First-principles data

1. Ir2Sr4Zn3 [C2/m]: r²SCAN volume 26.8 Å³ per atom
2. Ca2PdAuAs2 [P-6m2]: r²SCAN volume 22.0 Å³ per atom
3. CuMgO4Pd [Imma]: r²SCAN volume 11.0 Å³ per atom
4. Mn2Sc2Zn15 [R-3m]: r²SCAN volume 15.0 Å³ per atom
5. Ra2LuReO6 [Fm-3m]: r²SCAN volume 14.8 Å³ per atom
6. CoIr5Al4 [P4/mmm]: r²SCAN volume 13.3 Å³ per atom
7. Cl6MgNaPb [P-31c]: r2SCAN+rVV10 volume 25.5 Å³ per atom
8. GeMg5Ni6 [Immm]: r²SCAN volume 13.4 Å³ per atom